First-principles data

Pb2GeSi5 [P3m1], on the lattice of Sn2GeSi5
functional: DFT-HSE06
computed VBM–CBM gap: 0.00 eV

Ge2TeSe4S2 [#5], uniaxial [010] strain of -3%
functional: DFT-HSE06
remark: doubtful
computed VBM–CBM gap: 0.24 eV

ε-TiO
functional: HSE03
computed VBM–CBM gap: 0.00 eV

ZnCd3In2P2N8 [P1]
functional: r2SCAN+D4
computed VBM–CBM gap: 0.83 eV